Simulation summary

With B2GP-PLYP-D3(BJ)//ωB97X-D3(BJ), we obtain for the reaction FeI2(CO)4(g) + e⁻ → FeI2(CO)3(g) + CO⁺(g) + 2e⁻ (remark: not checked against measurements; a ground state's spin is unsure) a thermochemical threshold energy at 0 K of 15.59 eV.

Calculations on the gas-phase dissociative electron attachment e⁻ + MeOH → OCH3⁻ + H (parent molecule: methanol) with B2GP-PLYP-D3(BJ)//ωB97X-D3(BJ) (remark: not checked against measurements) yield a thermochemical threshold energy at 0 K of 2.83 eV.

With PBE0-D3(BJ)//ωB97X-D3(BJ), we obtain for the O-loss channel forming BCl2⁻ in DEA to gaseous BOCl2 (remark: not checked against measurements) a thermochemical threshold energy at 0 K of 4.61 eV.

With B2GP-PLYP-D3(BJ)//ωB97X-D3(BJ), we obtain for ion-pair production in the gas phase (e + Ta(SH)2 → Ta(SH)⁺ + SH⁻ + e) (remark: not checked against measurements; a ground state's spin is unsure; spin-contaminated) a thermochemical threshold energy at 0 K of 8.97 eV.

With B2GP-PLYP-D3(BJ)//ωB97X-D3(BJ), we obtain for the gas-phase dissociative ionization e⁻ + CuH(acac) → CuH + acac⁺ (rearranged) + 2 e⁻ (acac: acetylacetonato) (remark: not checked against measurements) a thermochemical threshold energy at 0 K of 10.44 eV.

Calculations on the gas-phase dissociative ionization e⁻ + AlH(NEtMe2) → Al(NEtMe2) + H⁺ + 2 e⁻ with CCSD(T)//ωB97X-D3(BJ) (remark: not checked against measurements) yield a thermochemical threshold energy at 0 K of 16.75 eV.

Calculations on the gas-phase dissociative ionization e⁻ + tBuCHO → CH3C(CH2)(CH3)CHO + H⁺ + 2 e⁻ (parent molecule: 2,2-dimethylpropanal) with PBE0-D3(BJ)//ωB97X-D3(BJ) yield a thermochemical threshold energy at 0 K of 17.78 eV.

Calculations on the gas-phase dissociative ionization e⁻ + CH3CO → CMe⁺ + O + 2 e⁻ (parent molecule: acetyl radical) with ωB97M-V//ωB97X-D3(BJ) (remark: not checked against measurements) yield a thermochemical threshold energy at 0 K of 16.13 eV.

Calculations on the reaction NiCl(OH)(g) + e⁻ → NiCl(g) + OH⁺(g) + 2e⁻ with r²SCAN-D4//ωB97X-D3(BJ) (remark: not checked against measurements) yield a thermochemical threshold energy at 0 K of 17.09 eV.

Calculations on the gas-phase dissociative electron attachment e⁻ + Rh(MeCp)(C2H4) → Rh(MeCp)⁻ + C2H4 with B2GP-PLYP-D3(BJ)//ωB97X-D3(BJ) (remark: not checked against measurements) yield a thermochemical threshold energy at 0 K of 1.65 eV.

With B2GP-PLYP-D3(BJ)//ωB97X-D3(BJ), we obtain for the gas-phase dissociative electron attachment e⁻ + CoMe(CO) → Co(CO) + CH3⁻ (remark: not checked against measurements) a thermochemical threshold energy at 0 K of 3.06 eV.

Calculations on the gas-phase dissociative electron attachment e⁻ + AlMe2(vinyl) → AlMe2 + C2H3⁻ with ωB97M-V//ωB97X-D3(BJ) (remark: not checked against measurements) yield a thermochemical threshold energy at 0 K of 3.31 eV.